DFT results

the second transition state for cleavage of the Si–O bond in the SiO2 cluster model SiF3-OSi(OH)3 by OH⁻ in water (1 further explicit water, etchant at 1 mol/L, associative path; at this point: Si-O forms) was studied in B3LYP-D4/C-PCM, where its length of the Si–O bond to the leaving group equals 1.672 Å, its magnitude of the imaginary vibrational frequency equals 71 cm-1, its Si···O distance for the bond being formed equals 2.909 Å and its ∠(incoming group···central atom–leaving group) equals 178 °. Within ωB97X-D3(BJ), the transition state of the gas-phase abstraction Ru(dmbd)(CO)3 + Br → Ru(CH3C(CH2)C(CH2)CH2)(CO)3 + HBr (doublet path; dmbd: 2,3-dimethylbutadiene) is found to have a magnitude of the imaginary vibrational frequency of 604 cm-1, a Σq_Hirshfeld (atoms of reactant 1) of 0.19 e and an α minus β electron population on the first reactant's atoms of 0.73. Dissolved Ir in W (Pm-3n) was studied in PBEsol on r2SCAN geometries (remark: the same calculation in r2SCAN missed its lab check), where its equilibrium interstitial diffusion activation energy Q, measured from its lowest-energy site equals 7.91 eV. Within rev-vdW-DF2, a bilayer of HfSSe (Se-Hf-S from the bottom) on GaSe in AbbA AbC stacking (sites lettered from the bottom, anions in capitals, strained to a common lattice) (remark: not checked against measurements) is found to have an electrostatic potential difference (vacuum above minus vacuum below) of -67.3 mV.